formula; space group; method; remark; Frohlich mass (hole) [m_e]; Frohlich mass (electron) [m_e]
ordered inverse spinel Zn2SnO4; P4122; r2SCAN; -; 3.5; 0.24
chalcopyrite AgGaS2; I-42d; r2SCAN; -; 0.83; 0.18
α-Ga4GeO8; C2/m; r2SCAN; -; 5.5; 0.29
melilite-type Pr2Be2GeO7; -; r2SCAN; -; 4.1; 0.53
wurtzite BP; P63mc; r2SCAN; -; 0.39; 0.35
Mg2CdSeS2; Cmc21; r2SCAN; -; 1.7; 0.25
Cu2SiSe3; Cc; r2SCAN; -; 0.60; 0.13
LiBiF4; I41/a; r2SCAN; -; 4.6; 1.8
pyrite-type ZnO2; -; r2SCAN; -; 1.3; 1.9
YBi(PO4)2; I-4m2; r2SCAN; -; 1.1; 1.1
CuPt-ordered Ga0.5Al0.5As; -; r2SCAN; -; 0.49; 0.093
CuGa3As2Te2; P-4m2; r2SCAN; -; 0.33; 0.051
In2AsP; I-42d; r2SCAN; -; 0.44; 0.045
TlDyP2Se6; P21; r2SCAN; -; 1.0; 1.4
Zn2InPN4; Pmn21; r2SCAN; -; 1.4; 0.27
InGe2TaO8; I-4m2; r2SCAN; -; 3.8; 0.36
SrPdF4; I4/mcm; r2SCAN; By 300 K the gap moves by over half of itself, which is too much for a theory of second order; 6.1; 2.2
4H-ZnS; P63mc; r2SCAN; -; 0.92; 0.20
SnS2; Fd-3m; r2SCAN; -; 1.2; 0.44
orthorhombic BaCu2Se2; -; r2SCAN; -; 0.62; 0.23
BaSrMgTeO6; F-43m; r2SCAN; -; 1.8; 0.38